{"compound": "cubic Y2O3", "space_group": "Ia-3", "system": "Fe on Y's site, charge +1, spin 2, on the Y site with 6 O at a mean 2.28 Å, about Ci symmetry, nucleus: O with 1 Fe at 1.94 Å and 3 Y at 2.37 to 2.43 Å, 1.94 Å from the atom with the most spin, mean of 2 alike", "method": "r2SCAN on HSE06 geometries", "quadrupole coupling eQVzz/h of ¹⁷O [MHz]": -5.10, "net spin on the atom (in its Voronoi cell) [electrons]": 0.042}
{"compound": "reaction Ti(CH3CH(CH3)O)2N* → Ti(CH3CH(CH3)O)N* + CH3CH(CH3)O* on N/Ti-terminated TiN(100)", "method": "RPBE//rev-vdW-DF2", "remark": "this method puts whole depositions too far uphill", "reaction energy (each species adsorbed separately) [eV]": 1.21}
{"compound": "tetragonal Nb4N3", "space_group": "I4/mmm", "system": "Re diffusion by exchange with a vacancy, substitutional on the Nb site, paired with V_Nb", "method": "optB86b-vdW on r2SCAN geometries", "remark": "not checked against measurements", "solute-vacancy binding energy (positive if they attract) [eV]": 0.16}
{"compound": "N on Ge's site with added H near the interface of pseudomorphic Si0.5Ge0.5 on Si(001)", "system": "3.1 Å from interface 1 on the Si0.5Ge0.5 side", "method": "DFT-r2SCAN", "remark": "one site in one model; not checked against measurements", "binding energy (positive if bound) relative to interstitial H 8.1 Å into the Si0.5Ge0.5 (Fermi level at the CBM of Si0.5Ge0.5) [eV]": 1.38}
{"compound": "H-covered Ge(100)-p(2×1) with all dimers doubly occupied (one H per dimer Ge)", "system": "O atom (in Cl2MoO2; bonded to Mo) of reacted MoO2Cl2 (inserted into a surface Ge-Ge bond), adsorbed at a surface density of 0.78 × 10¹⁴ per cm²", "method": "r2SCAN ΔSCF on r2SCAN+rVV10 geometries", "remark": "not checked against measurements; other products may be lower; less sure, as electrons probably drifted into a level that the hole pulls down", "core-level O 1s binding-energy shift (relative to O bonded to Mo in gaseous MoO2Cl2) [eV]": -2.86, "final-state (screening) part of the O 1s shift (relative to O bonded to Mo in gaseous MoO2Cl2) [eV]": -2.37}
{"compound": "adlayer of acac on Pt(111)", "system": "1.29 nm² cell, acac: acetylacetonate", "method": "rev-vdW-DF2", "remark": "not checked against measurements; at best metastable in rev-vdW-DF2; a forced packing, past saturation", "mean formation energy per adsorbate (7.0 per nm², against CH4(g), H2O(g) and H2(g)) [eV]": 6.28}
{"compound": "cubic InAs", "space_group": "F-43m", "system": "(001)[100] shear loading, all other σ_ij = 0", "method": "DFT-r2SCAN", "lowest phonon frequency (over a small supercell's wavevectors without the translations, negative if imaginary, at 28% shear strain) [THz]": 0.76}
{"compound": "a-GaZnO (Ga:Zn = 1:5)", "system": "O atom (bonded to 3 Zn; to 4 Zn without the defect; 3.25 Å from the defect) at interstitial H (charge +1; as a hydroxyl; nearest metals Zn at 2.4 Å, Ga at 2.5 Å, Zn at 2.6 Å, Zn at 2.6 Å and Zn at 2.8 Å)", "method": "HSE06 on r2SCAN geometries", "remark": "such values missed their lab check; a learned potential made the glass; includes a lasting rearrangement of the glass", "quadrupole coupling C_Q of ¹⁷O [MHz]": 4.30}
{"compound": "dissociation of adsorbed SiH3CH2CHCH2 into adsorbed SiH2CH2CHCH2 and H on Ni/Si-terminated NiSi(010) (b < a < c setting)", "method": "RPBE//rev-vdW-DF2", "remark": "not checked against measurements", "reaction energy (each species adsorbed separately) [eV]": -0.30}
{"compound": "an extra Mn atom in fluorosilicate glass (SiOF) with 7% F", "system": "charge +1, mean over cells", "method": "DD-PBE0 on r2SCAN geometries", "remark": "not checked against measurements; the glass is a bond-switching model", "barrier to migrate 10 Å from its lowest site [eV]": 0.82}
{"compound": "gas-phase reaction SnClF + HF → SnF2 + HCl", "method": "ωB97M-V//ωB97X-D3(BJ)", "remark": "this method missed its lab check on activation energies; the saddle lies below the separated products", "activation enthalpy at 298 K (from separated reactants, singlet path) [kJ/mol]": -10.0}
{"compound": "gaseous Ni(CO)2(py)", "system": "name: dicarbonyl(pyridine)nickel", "method": "binary-encounter-Bethe (BEB) theory on G0W0 levels//ωB97X-D3(BJ)", "remark": "not checked against measurements", "total electron-impact ionization cross section at 8 eV [Å²]": 0.298, "total electron-impact ionization cross section at 10 eV [Å²]": 1.02, "total electron-impact ionization cross section at 12 eV [Å²]": 1.93, "total electron-impact ionization cross section at 15 eV [Å²]": 3.73, "total electron-impact ionization cross section at 20 eV [Å²]": 8.18, "total electron-impact ionization cross section at 30 eV [Å²]": 15.2}
{"compound": "alpha-BeO", "system": "interstitial N (N_i), charge state -1, free-carrier scattering neglected, defect concentration 1 × 10²⁰ cm⁻³, directionally averaged", "method": "HSE06 (partly with r2SCAN force constants) + T-matrix and Boltzmann transport", "remark": "the same calculation in r2SCAN missed its lab check on dopants that give free carriers; the defect's scattering is probably a little low", "lattice thermal conductivity at 300 K (free paths limited by boundaries to 20 nm) [W/(m K)]": 42.0, "lattice thermal conductivity at 300 K (free paths limited by boundaries to 100 nm) [W/(m K)]": 84.4, "lattice thermal conductivity at 300 K (free paths limited by boundaries to 1000 nm) [W/(m K)]": 129}
{"compound": "reactant complex of the gas-phase abstraction Cu(P(CH3)3)(acac) + OH → Cu(CH3C(O)CHC(CH2)O)(P(CH3)3) + H2O", "system": "doublet; acac: acetylacetonate", "method": "ωB97X-D3(BJ)", "entropy at 298 K and 1 bar relative to the separated reactants [J/(mol K)]": -155.6, "Cu-O distance (additional bond between the two reactants) [Å]": 1.87, "Cu-O Mayer bond order (additional bond between the two reactants)": 0.84, "total Hirshfeld charge on the first reactant's atoms [e]": 0.39, "net spin population on the first reactant's atoms": 0.86}
{"compound": "clean Rh(111)", "system": "band of the C-C stretch of CH bonded to two C and Rh (mixed with the bend of CH bonded to two C and Rh; skeletal bend at CH bonded to two C and Rh; the 3rd highest in wavenumber of 3 such; one mode per cell) at the reacting site after the step RuCp2 → Ru(C5H5)* + C5H5*, 1.0 nm² supercell", "method": "rev-vdW-DF2", "remark": "the product may have lower forms", "mean length of the stretching bonds [Å]": 1.478}
{"compound": "4H-SiC(0001), with one OH on each top Si atom", "system": "ordered monolayer of the silanetriol C12H12O3Si (O-H* + R-Si(OH)3 → O-Si(OH)2R* + H2O, R = biphenyl-4-yl), Γ = 4.88 molecules nm⁻², 2/cell", "method": "r2SCAN+rVV10 on rev-vdW-DF2 geometries", "remark": "this kind of calculation missed its lab check; on the hexagonally stacked one of this polytype's two terraces; such changes were mostly too negative; the silanes aren't cross-linked; the uncoated slab has two close forms, which differ in work function; a packing that reacted further is lower, so the layer may not last", "change in work function on coating (the step in the vacuum level, with no band bending) [eV]": -0.56}
{"compound": "gas-phase protolysis Ir(CH2CHCHCH2)Cp + HCOOH → Ir(CH2CHCHCH2)(HCOO) + CpH", "method": "PW6B95-D3(BJ)//ωB97X-D3(BJ)", "remark": "the same calculation in ωB97M-V missed its lab check on transition metals' reaction enthalpies", "reaction enthalpy at 298 K [kJ/mol]": 124.7}
{"compound": "single O vacancy near where Al2O3 meets the As-terminated (001) face of In0.5Ga0.5As", "system": "a-Al2O3 region, 1.8 Å from interface 1 (top face of As-terminated In0.5Ga0.5As(001) facing Al2O3)", "method": "HISS", "remark": "one site in one model; one charge is only metastable; the glass itself may hold the carrier; the same calculation in HSE06 missed its lab check", "transition level above valence band of In0.5Ga0.5As (0/-1) [eV]": 1.46, "transition level above valence band of In0.5Ga0.5As (0/-2) [eV]": 1.27, "transition level above valence band of In0.5Ga0.5As (-1/-2) [eV]": 1.07}
{"compound": "a-InGaZnO (In:Ga:Zn = 4:2:3)", "system": "O atom (bonded to 2 In and 2 Zn; 3.54 Å from the defect) at an O vacancy (charge +2; the missing O was bonded to 1 In, 1 Ga and 1 Zn; nearest metals In at 2.3 Å, Zn at 2.7 Å, Zn at 2.7 Å, Ga at 3.2 Å and Ga at 3.4 Å)", "method": "DFT-r2SCAN", "remark": "not checked against measurements; a learned potential made the glass; includes a lasting rearrangement of the glass; without the cell's charged background, about 0.2 eV higher per unit of positive charge; with the core hole its sign may differ", "initial-state O 1s binding-energy shift (relative to its element's mean in the defect-free film) [eV]": 0.42, "initial-state O 1s binding-energy shift (relative to the same atom without the defect) [eV]": 0.09}
{"compound": "amorphous Al2O3 between TiN(001) electrodes with 5.2 more O per nm²", "system": "Al atom (bonded to 3 O at 1.75 to 1.86 Å and 1 N at 1.83 Å; bonded to the added N; 2.9 Å into the amorphous Al2O3 from the electrode's outer plane) at N on O's site (1.9 Å into the amorphous Al2O3 from the electrode's outer plane) in a stack", "method": "r2SCAN ΔSCF", "remark": "atoms' shifts narrowly missed their lab check; one small model of the interface; the stack has a lower, rebuilt form; the shift's zero is unsure by a few tenths of an eV; the frozen core made Al's shifts 12% off in test molecules", "core-level Al 2p binding-energy shift (relative to the mean line 3 to 5.5 Å from the metal in the amorphous Al2O3 without the defect) [eV]": -0.83}
{"compound": "a Si dangling bond (backed by two O and one Ge) near the interface of SiO2 on Ge(001)", "system": "1.1 Å into the amorphous SiO2 from interface 2, total charge 0, reaction: Si• + H2 → Si-H + H", "method": "DFT-r2SCAN", "remark": "one path at one site in one model; the bonds that change differ from those named; the released atom ends up bonded, not free; an end point may not be fully relaxed; the path dips below its start; the same calculation in HSE06 missed its lab check", "energy of the initial state relative to the neutral dangling bond alone and H2 in the gas [eV]": -0.61}
{"compound": "cubic MgO", "space_group": "Fm-3m", "system": "substitutional Pb on the Mg site (Pb_Mg), spin magnetic moments of 0 and 1 μB in charge states +2 and +1, respectively", "method": "DFT-HSE06", "transition level above valence band (+2/+1) [eV]": 2.95, "transition level below conduction band (+2/+1) [eV]": 3.59}
{"compound": "second transition state in the aqueous cleavage of the Si-O bond of Si(OH)2-O in the ring Si(OH)2O(SiH2O)2 (a cluster model of strained SiO2) by H3PO4 with H3O⁺", "system": "3 further explicit waters, etchant at 1 mol/L, its parts already together, associative path; at this point: 2 H transfers", "method": "ωB97M-V/SMD//B3LYP-D4", "Si-O Wiberg bond order (bond to the leaving group)": 0.67, "intrinsic atomic orbital charge on the central Si [e]": 1.89, "intrinsic atomic orbital charge on the leaving O [e]": -1.00}
{"compound": "AlN(10-10), with one OH on each top Al and one H on each top N", "system": "etch step *NH + HI(g) → I (held as an anion, near the surface but with no covalent bond to it) + *NH-H (HI splitting its H-I bond), 0.93 nm² cell", "method": "RPBE//r2SCAN+rVV10", "remark": "not checked against measurements; other bonds change too; the surface is metastable, as it has a lower form", "reaction energy (from the separated reactants to the product) [eV]": -0.18}
{"compound": "a free-standing (101) film of 8 cation layers cut from polar orthorhombic (Pca21) Hf0.5Zr0.5O2", "system": "polar axis c, Hf and Zr in alternate planes, with 1 × (F⁻ added on the positive face and O replaced by F on the negative face) per 37 Å² cell", "method": "one-shot HSE06 on r2SCAN+rVV10 orbitals and geometries", "remark": "not checked against measurements; the bare film is only metastable", "energy change from the bare film (per pair of charges put on the faces, taking up HF and giving off H2O, negative if favorable) [eV]": -3.841, "change in ionisation energy from the bare film (from the bulk band edge, mean of both faces) [eV]": 0.62}
{"compound": "dissociation of adsorbed AlF2I into AlF2* and I* on Al-terminated Ni2Al3(10-11)", "method": "rev-vdW-DF2", "Al-I distance in the transition state (breaking bond) [Å]": 3.43, "magnitude of the transition state's imaginary frequency (rigid slab) [cm-1]": 28, "net Bader charge on the adsorbate in the transition state [e]": -1.44, "zero-point correction to the forward barrier [eV]": -0.01}
{"compound": "antipolar orthorhombic (Pbca) Hf0.75Zr0.25O2 with Mg on 6.25% of the cation sites and compensating vacancies on 3.12% of the O sites", "system": "stress-free, one quasi-random Hf23Zr7Mg2O62 cell", "method": "DFT-PBEsol", "remark": "not checked against measurements", "energy relative to the polar Pca21 phase [meV per formula unit]": -13.8}
{"compound": "Y-doped Σ11 (113)[1-10] symmetric tilt grain boundary in fcc Cu", "system": "most open Cu substitutional site, solute coverage 1/0.85 nm⁻²", "method": "DFT-r2SCAN", "remark": "this method missed its lab check", "segregation energy from a substitutional site in bulk Cu (negative if bound) [eV]": -0.63}
{"compound": "bare RuAl(110)", "system": "surface Ru atom (bonded to 6 Al and 4 Ru, and to Ru of the adsorbate; level with the adsorbate-free surface's top heavy atom) beside intact adsorbed RuCp2, coverage 1.00 per nm²", "method": "PBEsol ΔSCF on r2SCAN+rVV10 geometries", "remark": "its lab check passed, but had no case like this; partly dissociated, with a bond stretched by over 18%; at best metastable, as a reacted form is lower", "core-level Ru 3d5/2 binding-energy shift (relative to the substrate's own line) [eV]": 0.18}
{"compound": "amorphous Ga-Zn oxide (Ga:Zn = 1:1)", "system": "O atom (bonded to 2 Ga and 1 Zn; to 2 Ga and 2 Zn without the defect; 3.12 Å from the defect) at an O vacancy (charge +2; the missing O was bonded to 1 Ga and 3 Zn; nearest metals Ga at 2.2 Å, Zn at 2.7 Å, Zn at 2.8 Å, Zn at 2.8 Å and Zn at 3.1 Å)", "method": "LAK on r2SCAN geometries", "remark": "such values missed their lab check; a learned potential made the glass; includes a lasting rearrangement of the glass", "quadrupole coupling C_Q of ¹⁷O [MHz]": 5.80}
{"compound": "Al(CH3)3(ads) on Al3Ti(110) (Al-term., 8.6 CH3/nm² preadsorbed)", "system": "1.4 nm² surface supercell", "method": "rev-vdW-DF2", "remark": "the surface itself rearranges; the layer rearranges into a lower form than its reference; an adsorbed state may be short-lived; it may split as it lands; the layer has a lower arrangement that the search missed; the layer is metastable", "longest Al-C bond length within the adsorbate [Å]": 1.98}
{"compound": "cubic GaAs", "system": "complex formed by substitutional N on the As site and substitutional Sn on the Ga site (N_As–Sn_Ga), charge -1, atom: Sn with 3 As at 2.70 to 2.71 Å and 1 N at 2.80 Å, part of the defect", "method": "HSE06 ΔSCF on r2SCAN geometries", "remark": "such values missed their lab check, which had only other elements; one k-point can split like atoms by about 0.3 eV", "core-level Sn 3d binding-energy shift (relative to Sn on Ga's site at charge +1) [eV]": -1.52}